We ran RPBE-D3//r2SCAN+rVV10 on HCOOH adsorbed on bare rutile TiO2(110) (coverage 0.87 per nm², intact) (remark: depends on the slab's thickness; at best metastable, as a reacted form is lower in r2SCAN+rVV10) and found that its energy of adsorption, negative when adsorption is favorable is -1.04 eV.
We ran a mean-field microkinetic model on rev-vdW-DF2 (worse than guessing on published processes) on the Rh(acac)(CO)2/purge/Al(CH3)3/purge/H2/purge cycle for thermal RhAl ALD on the Al/Rh-terminated RhAl(110) substrate (doses: 10 Pa for 2 s then 100 Pa for 10 s then 100 Pa for 10 s, with 5 s purges, acac: acetylacetonate) (remark: this model missed its lab check; the model has no sink for the precursor's carbon, so any that stays limits growth; saturation is unsure, as dense layers rebuild the surface; no growth of RhAl, with solid C favoured; that may be false, as this functional puts deposition too far uphill; not yet steady) and found that its net per-cycle Al growth at 100 °C is 0.00 atoms/nm² and its net per-cycle Rh growth at 100 °C is 0.058 atoms/nm².